First-principles data

| crystal | space group | functional | remark | top optical phonon [cm⁻¹] |
|---|---|---|---|---|
| Au1 Ni3 Sb8 | R-3, rhombohedral | PET-OMat-S (machine-learned potential) | without LO-TO splitting | 228 |
| Ba1 Ge1 Pt1 Sr1 | R3m, rhombohedral | GGA-PBEsol | without LO-TO splitting | 191 |
| Ge4 V1 W1 | P4/mmm, tetragonal | GGA-PBEsol | without LO-TO splitting | 261 |
| CdSn5Se6 | C2/m | GGA-PBEsol | without LO-TO splitting | 143 |
| As1 Hg1 P1 | P3m1, trigonal | PET-MAD-S 1.6 (machine-learned potential) | without LO-TO splitting | 372 |
| Ca1 Ir2 Zr1 | P4/mmm, tetragonal | PET-OMAD-S (machine-learned potential) | without LO-TO splitting | 260 |
| Mo2 Nb3 W2 | R-3m, rhombohedral | GGA-PBEsol | without LO-TO splitting | 256 |
| Au1 In1 Sn1 | F-43m, cubic | GGA-PBEsol | without LO-TO splitting | 115 |